Simulation summary

a vacancy of N at the 180° domain wall on (21-30) in wurtzite AlN, an IDB* with a kink every 2½ cells, whose step moves those kinks, at +2% biaxial strain across the polar axis, charge +1, one defect per 82 Å² of wall / PBEsol on r2SCAN+rVV10 geometries (remark: not checked against measurements; uncorrected for its images' field, which can attract the wall) / binding energy to the wall (positive if they attract) 0.172 eV / size of its energy difference between the two domains 0.000 eV
aqueous [Mg(OH)(H2O)5]⁺, octahedral, singlet / B3LYP-D4/C-PCM with no outer waters / O-H bond length of the most positive H 0.970 Å / zero-point energy 346.4 kJ/mol / coordination number of Mg 6
Al₃Sc in Pm3̄m, vacancy-mediated migration of Na, on Al's site, paired with a vacancy of Al / optB86b-vdW on r2SCAN geometries (remark: not checked against measurements) / solute-vacancy binding energy (positive if they attract) 0.00 eV
previously bare (111) facet of bixbyite-phase In₂O₃ on which O atoms at an areal density of 3.4 nm⁻² have each been replaced with 2 Br, 1.78 nm² cell / r2SCAN+rVV10 (remark: a rebuilt layer, which a real surface needn't reach) / mean Bader charge (added Br bonded to 3 In) -0.57 e / mean Br-In bond length (added Br bonded to 3 In) 2.835 Å
amorphous SiO₂ with 4.1 OH/nm², bis(ethylcyclopentadienyl)ruthenium adsorbed on a full inhibitor layer of acetic acid (bound by AcOH + OH* → C2H3O2* + H2O; 3.4 per nm²), less one molecule per cell,, 1.45 nm² cell / HSE06-D3(BJ)//r2SCAN+rVV10 (remark: not checked against measurements; one patch of a glass that a learned potential made; the slab has a lower form) / molecular adsorption energy (negative if bound) -0.85 eV
vapor-phase HCl addition to VOCl₃ producing V(OH)Cl₄ / CCSD(T)//ωB97X-D3(BJ) (remark: not checked against measurements) / reaction enthalpy at 298 K 103.9 kJ/mol
N-doped 3C-SiC (F-43m, 4.5×10²⁰ cm⁻³, 0.926% of Si sites substituted), periodic array of neutral dopants, at the undoped r2SCAN lattice, site symmetry 3m, no spin-orbit coupling / TASK on r2SCAN geometries (remark: not checked against measurements; other states lie between the host-like edges) / calculated gap between the doped cell's filled and empty bands (at the sampled k-points) 0.849 eV
CH₂-bridged OSG (SiCOH) with CH₂ at 25% of the bridging sites (modeled as Si₃₂C₁₆O₄₈H₃₂), one H2O molecule, at one cell's bottleneck, in a ring of 8 Si, 2 C and 6 O atoms, centred 1.51 Å from the nearest atom of the undisturbed glass, closest contact H to O 1.78 Å / transition-state theory on r2SCAN+rVV10 (remark: not checked against measurements; the glass is a bond-switching model; uncertain by an order of magnitude or more; a real film may be far more permeable) / log10 of the permeability in mol/(m s Pa) (that cell's, dilute gas, 200 °C) -15.6 / log10 of the permeability in mol/(m s Pa) (that cell's, dilute gas, 400 °C) -15.3
ZrF₃(PH₃)⁻ + F dissociation channel of electron attachment to an isolated ZrF₄(PH₃) molecule / r2SCAN-D4//ωB97X-D3(BJ) (remark: not checked against measurements; a ground state's spin is unsure) / thermochemical threshold energy at 0 K 6.08 eV
Pb2ZrTiO6 in R3m, vanadium (V, which isn't a vacancy) on Zr's site / HSE06 (remark: this method missed its lab check) / highest stable charge 1 e
HfN in Fm3̄m, F trapped at a vacancy of N, F next to 6 Hf / r2SCAN (remark: rough, from a coarse k-mesh) / relaxation volume 3.9 Å³
a single Ni adatom on W(110) / r2SCAN+rVV10 / distance to the nearest W atom (at the easiest hop's saddle) 2.34 Å / height above the clean surface's outermost atom (at the easiest hop's saddle) 1.86 Å / Bader charge (at the easiest hop's saddle) -0.32 e / magnitude of its Hirshfeld spin moment (at the easiest hop's saddle) 0.00 μB